Computed values

At the r2SCAN+rVV10 level, KGdGeSe4 (P21, No. 4) shows a calculated Eg of 2.02 eV.
At the r2SCAN+U level, Li2SrCoO4 (I-42m) shows a Bader partial charge averaged over Li sites of 0.89 e, a Bader partial charge averaged over Sr sites of 1.60 e, a Bader partial charge averaged over Co sites of 1.74 e and a Bader partial charge averaged over O sites of -1.28 e.
At the r2SCAN level, Cr2Rh6Pt (C2/m, No. 12) shows a plasma energy of 3.14 eV, a root-mean-square Fermi velocity of 2.25 ×10⁵ m/s, a figure of merit ρ0λ of 12.4 ×10⁻¹⁶ Ω m², a smallest intraband plasma frequency of 2.83 eV, a maximum plasma frequency of 3.37 eV and a resistivity scaling figure of merit ρλ for the best axis of 10.7 ×10⁻¹⁶ Ω m².
According to r2SCAN, Fe7CoN2 (Fm-3m, No. 225) has a CIELAB lightness L* of 74, a CIELAB a* (+ red, − green) of 0.00, a CIE 1976 b* coordinate of 0.00 and a C* (CIELAB color) of 0.00.
At the r2SCAN level, SrMn4P2 (Cmmm) shows a minimum Mn–P interatomic distance of 2.38 Å and a minimum Sr–P interatomic distance of 3.23 Å.
At the r2SCAN+rVV10 shifted to the HSE06 gap level, K2HfBr2Cl4 (C2/m) shows an index of refraction along b at a wavelength of 589 nm of 1.81, a principal refractive index at 589 nm (axis inclined 10° to c) of 1.81 and a 589 nm refractive index along an indicatrix axis inclined at 45° to a of 1.86.
At the r2SCAN+rVV10 level, RaPb2P2 (R-3m, No. 166) shows an energy separation ΔE to the next valence band of 1.11 eV.
According to r2SCAN, Nb6WPd (I4/mmm, No. 139) has a shortest Nb–Nb bond length of 2.81 Å, a minimum Nb–Pd interatomic distance of 2.81 Å and a minimum Nb–W interatomic distance of 2.81 Å.
At the r2SCAN level, Ba2CoIrGa6 (R-3m, No. 166) shows a formation energy from the elements of -0.48 eV atom⁻¹.
At the r2SCAN level, Sr4Nb2O9 (P1, No. 1) shows an energy separation ΔE to the next valence band of 0.14 eV.
According to HSE06, Zr3Te2 (I4/mmm, No. 139) has a bandgap calculated with spin–orbit coupling (SOC) of 0.00 eV.
At the HSE06 level, VICl (C2/m) shows a calculated smallest direct gap of 3.74 eV and a bandgap calculated with spin–orbit coupling (SOC) of 3.73 eV.